First-principles data

With r²SCAN, we obtain for Cu4Te2SeS [I-42m] an electrons per atom (filled shells, Se 4p) of 4.8, a band centre from the Fermi level (filled shells, Se 4p) of -3.13 eV, an electrons per atom (filled shells, S 3p) of 4.9 and a band centre from the Fermi level (filled shells, S 3p) of -3.61 eV. Calculations on Ba2AgGa3Ge4 [P-4m2] with r²SCAN yield an electrons per atom (filled shells, Ga 4p) of 2.2, a band centre from the Fermi level (filled shells, Ga 4p) of -4.21 eV, an electrons per atom (filled shells, Ge 4s) of 1.5, a band centre from the Fermi level (filled shells, Ge 4s) of -8.43 eV, an electrons per atom (filled shells, Ge 4p) of 3.1 and a band centre from the Fermi level (filled shells, Ge 4p) of -3.00 eV. With r²SCAN, we obtain for WP [P-6m2] an electrons per atom (filled shells, W 5d) of 5.3, a band centre from the Fermi level (filled shells, W 5d) of -3.82 eV, an electrons per atom (filled shells, P 3p) of 3.5 and a band centre from the Fermi level (filled shells, P 3p) of -5.51 eV. Calculations on Fr2KLaF6 [Fm-3m] with r²SCAN yield an electrons per atom (filled shells, K 3p) of 6.0, a band centre from the valence band top (filled shells, K 3p) of -8.85 eV, an electrons per atom (filled shells, La 5d) of 1.0, a band centre from the valence band top (filled shells, La 5d) of -1.30 eV, an electrons per atom (filled shells, La 4f) of 0.2 and a band centre from the valence band top (filled shells, La 4f) of -0.48 eV. Calculations on LiSmSn [P63mc] with r²SCAN yield an electrons per atom (filled shells, Sm 5d) of 2.1, a band centre from the Fermi level (filled shells, Sm 5d) of -1.68 eV, an electrons per atom (filled shells, Sn 5s) of 1.4, a band centre from the Fermi level (filled shells, Sn 5s) of -7.06 eV, an electrons per atom (filled shells, Sn 5p) of 3.5 and a band centre from the Fermi level (filled shells, Sn 5p) of -1.62 eV. Calculations on LaAg5 [P6/mmm] with r²SCAN yield an electrons per atom (filled shells, La 5d) of 2.2, a band centre from the Fermi level (filled shells, La 5d) of -2.26 eV, an electrons per atom (filled shells, La 4f) of 0.1, a band centre from the Fermi level (filled shells, La 4f) of -2.46 eV, an electrons per atom (filled shells, Ag 4d) of 9.8 and a band centre from the Fermi level (filled shells, Ag 4d) of -4.97 eV. Calculations on HfPt5Si [P4/mmm] with r²SCAN yield an electrons per atom (filled shells, Hf 5d) of 2.9, a band centre from the Fermi level (filled shells, Hf 5d) of -4.43 eV, an electrons per atom (filled shells, Pt 5d) of 9.0, a band centre from the Fermi level (filled shells, Pt 5d) of -4.32 eV, an electrons per atom (filled shells, Si 3p) of 2.9 and a band centre from the Fermi level (filled shells, Si 3p) of -5.62 eV. Calculations on triclinic Rb2Cr2O7 with r²SCAN yield an electrons per atom (filled shells, Rb 4p) of 6.0, a band centre from the valence band top (filled shells, Rb 4p) of -7.90 eV, an electrons per atom (filled shells, Cr 3d) of 3.9, a band centre from the valence band top (filled shells, Cr 3d) of -3.36 eV, an electrons per atom (filled shells, O 2p) of 4.7 and a band centre from the valence band top (filled shells, O 2p) of -1.87 eV.